r²SCAN predicts that Zn2GeSiP4 [I-4] has a D_calc of 3.80 g/cc, a decomposition energy ΔEd (compound minus competing phases) of 0 meV per atom and a cohesive energy per atom of 3.48 eV per atom. r²SCAN gives wurtzite aluminum phosphide a D_calc of 2.34 g/cc, a decomposition energy ΔEd (compound minus competing phases) of 5 meV per atom and a cohesive energy per atom of 4.24 eV per atom. When AlP (zincblende, F-43m) is measured, the density is 2.424 g/cm³ (calculated from unit cell) and the cohesive energy is 4.2 eV per atom. r²SCAN predicts that Sc4WC4Te [R-3m] has a D_calc of 6.36 g/cc, a decomposition energy ΔEd (compound minus competing phases) of 118 meV per atom, a cohesive energy per atom of 6.31 eV per atom and an electronic DOS g(EF) of 0.34 per eV per atom. r²SCAN gives Na2Zn11S12 [P-4m2] a D_calc of 3.92 g/cc, a decomposition energy ΔEd (compound minus competing phases) of 15 meV per atom and a cohesive energy per atom of 3.16 eV per atom. r²SCAN predicts that SnAs2O7 [P2_1/c] has a D_calc of 4.51 g/cc, a decomposition energy ΔEd (compound minus competing phases) of -50 meV per atom and a cohesive energy per atom of 4.35 eV per atom. r2SCAN+rVV10 predicts that KY2Ge2Te2 [R-3m] has a D_calc of 5.13 g/cc, a decomposition energy ΔEd (compound minus competing phases) of 87 meV per atom, a cohesive energy per atom of 4.42 eV per atom and an electronic DOS g(EF) of 0.31 per eV per atom. r²SCAN predicts that c-Zr3N4 [I-43d] has a D_calc of 7.04 g/cc, a decomposition energy ΔEd (compound minus competing phases) of 61 meV per atom and a cohesive energy per atom of 6.91 eV per atom. As measured, it has a density of 7.15 g/cm³ (cubic (c-Zr3N4)). r²SCAN gives Ru2Ir2Si3As [P2_1/c] a D_calc of 11.04 g/cc, a decomposition energy ΔEd (compound minus competing phases) of 45 meV per atom, a cohesive energy per atom of 6.07 eV per atom and an electronic DOS g(EF) of 0.21 per eV per atom.